Calculated properties

BeCdO2 in I-42d, at 6 GPa by GW (G₀W₀@r2SCAN) -> calculated smallest direct gap 3.319 eV
tetragonal bismuth oxyselenide (Bi2O2Se) in I4/mmm, no. 139 by HSE06 -> calculated smallest direct gap 2.274 eV
tetragonal Ba2InO3Br in P4/nmm, no. 129, +1% biaxial strain in the (001) plane by PBEsol+D3(BJ) -> calculated smallest direct gap 2.220 eV
trigonal Sr3Ti2ZrO9 in P-3m1, no. 164, -2.4% biaxial strain in the (0001) plane by r2SCAN -> calculated smallest direct gap 2.886 eV
monoclinic NaGaSe2O8 in C2/m, no. 12 by r2SCAN -> calculated smallest direct gap 3.707 eV
K2InI5 in C2 by CAM-B3LYP+SOC -> calculated smallest direct gap 5.345 eV, shear modulus (Hill average) 2.57 GPa, Young's modulus (Hill average) 6.74 GPa, Poisson's ratio (Hill average) 0.313, longitudinal speed of sound in a polycrystal 1.702 km/s, transverse speed of sound in a polycrystal 0.887 km/s
GaSnSe3 in P-31m by rMS-RPBEl -> calculated smallest direct gap 0.633 eV
monoclinic PNO in Cc, no. 9, +3% biaxial strain in the (001) plane, other dimensions held by DSH -> calculated smallest direct gap 8.802 eV